Simulation summary

When the (101̄0) surface plane of trigonal Al1 In2 N3 (P3̄m1) (5.4 Å slab) is calculated with HSE, the work function φ is 5.33 eV.

When a platinum atom occupying a palladium lattice site (PtPd) (12-fold site) in rhombohedral Au1 Pd8 Sn6 (R3̄) (1 of 16 replaced) is calculated with HSE, the electronic DOS in a window of about ±0.4 eV centered on the Fermi energy is 0.322 states/eV per atom.